Calculated properties

compound, space group, system, functional, remark, result
Rh(100) with adsorbed HCOO, -, -, rev-vdW-DF2, -, nearest-neighbour O_ads–Rh_surf distance 2.08 angstrom; d_O–C of the adsorbed species 1.26 angstrom; d_C–H of the adsorbed species 1.11 angstrom
substitutional beryllium on an ruthenium site in a-Ru50Zr50, -, averaged over sites, PBEsol on r2SCAN geometries, the same calculation in r2SCAN missed its lab check; a learned potential made the glass; sites were chosen for an easy hop of the host's atom, "Ea(vacancy hop) − Ea(Ru self-hop), from barrier difference minus vacancy binding 0.48 eV"
the reaction SiH* → H* + Si* on Pt(111), -, -, rev-vdW-DF2, not checked against measurements, reaction energy at infinite separation of the adsorbed species -0.02 eV
Si–N bond-breaking reaction between HF2⁻ and SiF2-NH in the Si3N4 model ring SiF2NH(SiH2NH) under aqueous conditions, -, "with 3 extra explicit water molecules and 1 M etchant, via an associative route", DLPNO-CCSD(T)/CBS//B3LYP-D4 plus ωB97M-V/SMD solvation, this method missed its lab check, "ΔG(separated reactants → reactant complex) at 25 °C 28.0 kJ mol⁻¹; relative Gibbs energy of intermediate 1 (adduct, 25 °C, separated reactants = 0) -9.4 kJ mol⁻¹; Gibbs free energy of TS2 (2 H transfers) relative to the separated reactants at 25 °C -7.4 kJ mol⁻¹; Gibbs free energy of the second intermediate (adduct) relative to the separated reactants at 25 °C -70.7 kJ mol⁻¹; Gibbs free energy of the third intermediate (adduct) relative to the separated reactants at 25 °C -72.0 kJ mol⁻¹; Gibbs free energy of TS3 (Si-N bond cleavage) relative to the separated reactants at 25 °C -69.7 kJ mol⁻¹"
inward diffusion of F at the Mo/Si-terminated tetragonal MoSi2(110) surface, -, "the most weakly bound atom of an adsorbed layer of 5.6 F atoms/nm² (3 per cell), with the others left on the surface, from its most stable site on the surface to that 2.15 to 4.3 Å deep", RPBE + harmonic transition-state theory on rescaled rev-vdW-DF2 geometries and vibrations, "not checked against measurements; a lower route may have been missed; rough, as the saddle is mainly a motion of other atoms; the saddle leads to a state with a displaced host atom", "log₁₀ k (T = 200 °C, k in s⁻¹) -44.4; log₁₀ k (T = 300 °C, k in s⁻¹) -34.6; log₁₀ k (T = 400 °C, k in s⁻¹) -27.6"
reaction [Ag(C2H3O2)(H2O)2](aq) ⇌ [Ag(C2H3O2)(OH)]⁻(aq) + H2O + H⁺(aq), -, "ligand, in any protonation state: acetate", PBE0-D3(BJ)/SMD//B3LYP-D4 with no outer waters and a literature proton hydration energy, the same calculation in ωB97M-V/SMD missed its lab check; the method's mean absolute error on like measurements is 4.1 log units, pKa (25 °C) 10.9
amorphous indium gallium zinc oxide with an atomic ratio of In:Ga:Zn = 1:4:1, -, "O vacancy with one H 3.0 Å away (charge 0; as a hydroxyl; the missing O was bonded to 1 In and 2 Ga; the metals nearest to the vacant site are Ga at 1.4 Å, In at 1.7 Å, Ga at 1.7 Å, Ga at 3.3 Å and Ga at 3.4 Å)", HSE06 on r2SCAN geometries, not checked against measurements; a learned potential made the glass; it may ionize in a larger cell, "overall ESR hyperfine broadening from In, Ga and H nuclei (standard deviation σ) 425.0 mT; square root of the second central moment of the full EPR spectrum due to In, Ga and H hyperfine interactions without the nucleus contributing most 79.6 mT; spin PR (fraction of the ~170-atom supercell) 0.037"
bare Ru(0001) surface, -, "band of the skeletal bend at CH bonded to two C, Pt and Ru (mixed with the bend of CH bonded to two C, Pt and Ru; the higher in wavenumber of 2 such; one mode per cell) at the reacting site after the step Pt(MeCp)Me3 → C9H15Pt* + H* (Pt(MeCp)Me3 dissociates at a C-H bond of the ring's methyl), supercell cross-section 1.0 nm²", PBEsol, such values missed their lab check in r2SCAN+rVV10; the product may have lower forms, harmonic vibrational frequency 857 1/cm
unsupported (-111) nanosheet comprising 6 cationic layers of m-HfO2 (P21/c), -, "La-doped in the first subsurface cation layer, 2 La on Hf sites and 1 oxygen vacancy per 44 Å², unpassivated", one-shot HSE06 on r2SCAN+rVV10 orbitals and geometries, the same calculation in r2SCAN+rVV10 missed its lab check; includes a move of the O vacancy to the surface, "dopant segregation energy (mid-film reference, negative when segregation is favored) -0.332 eV per La"
"wurtzite AlN alloyed with Li and P at 4.17% and 4.17% of the cation sites, respectively", -, "fully relaxed, single Al44Li2P2N48 SQS", HSE06 on r2SCAN+rVV10 geometries, this method missed its lab check, computed band-gap energy (counting any defect levels) 4.6 eV
baddeleyite (ZrO2), -, "F(O)–Ga(Zr) pair, net charge +1, electron spin 1/2, host O site with 3 bonds to Zr averaging 2.09 Å, symmetry close to C1", HSE06, "a lower, rearranged state exists", integrated spin density summed over all F sites 0.00 electrons; integrated spin density summed over all Ga sites -0.01 electrons; integrated spin density summed over all O sites 1.03 electrons; integrated spin density summed over all Zr sites -0.02 electrons
"H2S/zb-ZnS(110) (one molecule per top-layer Zn, 1/3 dissociated into SH and H)", -, "band of the symmetric Hf-Cl stretch of Cl bonded to Hf (mixed with the Zn-S stretch of SH bonded to Hf and Zn; one mode per cell) at the reacting site after the step S-H* + HfCl4 → S-HfCl3* + HCl, supercell cross-section 1.2 nm²", PBEsol, the product may have lower forms, average interatomic distance in the bonds that stretch 2.348 angstrom
alpha-Al2O3, -, "C(O), net spin moment: 0 μB for charge +6, 1 μB for charge +5, metastable defect configuration for charge +5", DD-r2SCAN, it has rearranged away from the named sites; one charge is never the lowest (negative U); the same atoms are lower as another defect; an unsure charge correction; such values missed their lab check, "reorganisation energy λ for q = +6, starting at the q = +5 equilibrium geometry 1.88 eV; electron–phonon coupling strength (Huang–Rhys factor) in charge state +6, from the geometry of charge state +5 43; ħω_eff, charge state q = +6, along the +6/+5 configuration coordinate 38 meV; reorganisation energy λ for q = +5, starting at the q = +6 equilibrium geometry 2.04 eV; electron–phonon coupling strength (Huang–Rhys factor) in charge state +5, from the geometry of charge state +6 43; ħω_eff, charge state q = +5, along the +6/+5 configuration coordinate 42 meV"
low-density a-SiO2 with one extra La atom, -, "total cell charge +2, mean over cells of the lowest-energy site", r2SCAN, this method missed its lab check; the glass is a bond-switching model, nearest-neighbor distance of La 2.37 angstrom
cubic intermetallic Nb3Al, "Pm-3n, #223", "free-standing (110) slab, 0.64 nm thick,, 7-atomic-layer slab, both surfaces Nb-terminated, unrelaxed spacing of 0.92 Å to the subsurface Al layer, T = 300 K, transport along [001]", RPBE on rescaled r2SCAN geometries, not checked against measurements, G_ball/W 3.98 G₀/nm; ballistic conductance per unit area 0.476 ×10¹⁵ S/m²; ratio of ballistic conductance per cross-sectional area to that of the bulk 0.495; conductivity relative to bulk at the same constant relaxation time 0.505
gas-phase oxidative addition of Si2H6 to RhH(CO)3 to form RhH(SiH3)2(CO)3, -, -, transition-state theory with Eckart tunneling on PBE0-D3(BJ)//ωB97X-D3(BJ), the same calculation in ωB97M-V missed its lab check on rates; may be far slower at low pressure, log10 of the high-pressure-limit rate constant (cm³ molecule⁻¹ s⁻¹) at 100 °C -16.4; log10 of the high-pressure-limit rate constant (cm³ molecule⁻¹ s⁻¹) at 200 °C -16.0; log10 of the high-pressure-limit rate constant (cm³ molecule⁻¹ s⁻¹) at 300 °C -15.7; log10 of the high-pressure-limit rate constant (cm³ molecule⁻¹ s⁻¹) at 400 °C -15.5
an extra Au atom in amorphous SiO2, -, "charge +1, Fermi level at mid-gap, mean over cells' lowest sites", PBEsol on r2SCAN geometries, not checked against measurements; a learned potential made the glass, insertion energy relative to bulk Au 3.20 eV; solution energy relative to a free Au atom -0.53 eV
pristine Cu(100), -, "ordered monolayer of the thiol C11H25NS (R-SH → RS* + ½ H2, R = 11-aminoundecyl), grafting density 4.51 molecules/nm², 2 per simulation cell", rev-vdW-DF2, this kind of calculation missed its lab check; without the metal adatoms that real thiolates bind, "SAM thickness (uncoated surface's top atom to molecules' top atom, H atoms excluded) 14.1 angstrom"
"thermal ALD of Mo3Si on Si-terminated Mo3Si(110) from MoOCl4, then Si3H8", -, "doses: 10 Pa for 2 s then 100 Pa for 10 s, with 5 s purges", a mean-field microkinetic model on RPBE//rev-vdW-DF2 (worse than guessing on published processes), "this model missed its lab check; some by-products' volatility is assumed; saturation is unsure, as dense layers rebuild the surface; no growth of Mo3Si, with solid SiO2 favoured; that may be false, as this functional puts deposition too far uphill; the amount may depend on the film's assumed reach; not yet steady", net per-cycle Mo growth at 100 °C 0.00 atoms/nm²; net per-cycle Si growth at 100 °C -0.0061 atoms/nm²
protonolysis reaction Mo(OH)2Cl3(g) + H2O(g) → Mo(OH)3Cl2(g) + HCl(g), -, -, PBE0-D3(BJ)//ωB97X-D3(BJ), the same calculation in ωB97M-V missed its lab check on transition metals' reaction enthalpies, enthalpy of reaction at 298 K 10.8 kJ mol⁻¹
hexagonal tantalum nitride TaN, "P-62m, #189", "bound I–vacancy pair, with the vacancy on the N site,, I coordinated by 5 Ta and 6 N", r2SCAN+rVV10 on rescaled r2SCAN geometries, "not checked against measurements; the small cell strains the interstitial, raising its energy; the small cell strains the trapped impurity, raising its energy", "interstitial I–vacancy binding energy without zero-point correction (positive = attractive) 3.59 eV; zero-point-corrected vacancy binding energy E_bind of interstitial I (ZPE from r2SCAN, positive when binding is favorable) 3.58 eV"
tetragonal tantalum nitride Ta4N3, "I4/mmm, #139", "Rh(Ta), vacancy-ordered rock-salt structure, lowest-energy inequivalent site", RPBE on r2SCAN geometries, not checked against measurements, heat of solution of rhodium (references: bulk Rh and bulk Ta) 1.57 eV
"MeOH adsorbed on TiN(111), with a full layer of F in the places of the next N", -, "molecular adsorbate, areal density 1.08 nm⁻²", r2SCAN+rVV10, an idealized termination, closest nonbonded contact between adsorbate O and surface Ti 3.37 angstrom; largest Δd(C-O) on adsorption 0.002 angstrom; largest Δd(O-H) on adsorption 0.001 angstrom; largest Δd(C-H) on adsorption 0.001 angstrom
"HfO2(001) thin-film capacitor (monoclinic P21/c phase, Rh(110) electrodes, short-circuited)", -, "thickness 8 cation planes, lattice fixed to that of the polar phase, twofold (a) axis along the long axis of the polar phase, fcc Rh electrodes matched to the film, abrupt single-domain", TASK on r2SCAN+rVV10 geometries, not checked against measurements, absolute value of the out-of-plane field Ez in the film 0.0 MV/cm
c-[CCHCHCHCHCH]* → CHCHCHCHCCH* on W(110), -, -, rev-vdW-DF2, -, "r‡(C–C), breaking bond 1.99 angstrom; imaginary frequency of the transition state (magnitude, rigid slab) 382 1/cm; q_ads(TS), net Bader charge -1.67 e; zero-point energy correction to the forward activation energy -0.10 eV"
"hydroxylated wurtzite ZnO(0001), with 5.6 bridging OH per nm²", -, "etch step *Zn + *OH + HF(g) + NH3(g) → *Zn-F + H2O(g) + NH3(g) (HF turning OH into H2O, with NH3 as the proton's relay), 1.08 nm² cell", r2SCAN+rVV10, not checked against measurements; the polar slab has an unscreened field, combined adsorption energy E_ads of both molecules in the pre-reaction complex (negative if favourable) -1.31 eV; reaction energy from separated reactants to separated products -0.17 eV; net energy change from separated reactants to separated products at the best site located -0.50 eV; ΔE (separated reactants → adsorbed products) -2.21 eV
"Ag(111) slab, initially bare, with N surface coverage of 4.6 atoms per square nanometre", -, 0.86 nm^2 surface supercell, r2SCAN+rVV10, "a rebuilt layer, which a real surface needn't reach; from a provisional projection", "initial-state average ICOHP of the back bonds to Ag left unbroken, for surface Ag that gains 1 added N neighbours -0.60 eV; mean ICOHP of remaining silver–silver back bonds after the modification at surface Ag attached to 1 added N -0.55 eV"
orthorhombic nickel silicide NiSi, "Pnma, #62", "Sb solute, element-rich limits at μi = μi(pure element) or where a vacancy formation energy reaches zero, other compounds neglected", RPBE on r2SCAN geometries, the same calculation in r2SCAN missed its lab check; this route is in doubt, "activation energy for Si-vacancy-mediated diffusion at equilibrium under Ni-rich conditions, referenced to the most stable site 1.46 eV; Q (V_Si mechanism, equilibrium, Si-rich, from the most stable site) 2.38 eV"
amorphous indium-gallium oxide (3:1 In:Ga), -, "O atom (of a hydroxyl; neighbours In at 2.18 Å (which has 6 O), In at 2.20 Å (5 O), In at 2.33 Å (6 O); H at 0.971 Å; 0.97 Å from the defect) at interstitial H (charge +1; as a hydroxyl; nearest metals In at 2.7 Å, In at 2.7 Å, In at 2.8 Å, Ga at 3.1 Å and In at 3.5 Å)", r2SCAN, "not checked against measurements; a learned potential made the glass; without the cell's charged background, about 0.2 eV higher per unit of positive charge; with the core hole its sign may differ", "initial-state ΔBE(O 1s) vs. the O mean in the defect-free film 1.32 eV; initial-state contribution to the O 1s binding energy shift, referenced to the same atom with no defect present 1.70 eV"
As2Se3 with an amorphous structure, -, "reaction As-Se + HF → As-F + H-Se of one molecule with one As-Se bond, in the reactant complex for cleavage of one typical As–Se bond (length 2.4 Å, As–Se–As angle 106°, As center bound to 3 Se, departing Se to 2 As)", r2SCAN+rVV10, a learned potential made the glass, net atomic charge on the attacked As (Bader) 0.58 e; Bader charge on the leaving Se atom -0.42 e; Bader charge of the fluorine from the molecule -0.80 e; Bader charge of the transferred hydrogen 0.70 e
amorphous Ga-Zn oxide (Ga:Zn = 1:1), -, "Zn atom (bonded to 6 O at 1.92 to 2.48 Å), defect-free, quenched sample 5", LAK on r2SCAN geometries, such values missed their lab check; a learned potential made the glass, ⁶⁷Zn quadrupole coupling constant (C_Q) -28.7 MHz
amorphous indium gallium zinc oxide with an atomic ratio of In:Ga:Zn = 2:1:2, -, "O atom (bonded to 1 In, 1 Ga and 2 Zn; 2.95 Å from the defect) at an O vacancy holding one H (charge +1; as H on metal; the missing O was bonded to 2 Ga and 1 Zn; nearest metals Ga at 1.7 Å, Zn at 2.1 Å, Ga at 2.8 Å, Zn at 2.9 Å and In at 3.4 Å)", r2SCAN, "not checked against measurements; a learned potential made the glass; includes a lasting rearrangement of the glass; without the cell's charged background, about 0.2 eV higher per unit of positive charge; with the core hole its sign may differ", "initial-state ΔBE(O 1s) vs. the O mean in the defect-free film 0.57 eV; initial-state contribution to the O 1s binding energy shift, referenced to the same atom with no defect present 0.24 eV"